crystal  system  functional  average nearest-neighbor distance [Å]  thickness t measured between outermost atomic centres [Å]  min. Sb–1NN distance [Å]  maximum first-shell bond length around antimony [Å]
BiSbSe2Te  sheet, +2% biaxial strain in its plane  r2SCAN meta-GGA  2.925  7.060  2.840  3.184